Calculated properties

crystal & symmetry & theory & metalens zone efficiency at 532 nm [%] \\
\hline
spinel Y$_2$CdS$_4$ & - & Meep, on r2SCAN with the gap of HSE06 & 51.3 \\
trigermanium tetranitride & P31c & Meep, on r2SCAN with the gap of HSE06 & 34.2 \\
cubic BaSnO3 & Pm-3m & Meep, on r2SCAN with the gap of HSE06 & 29.5 \\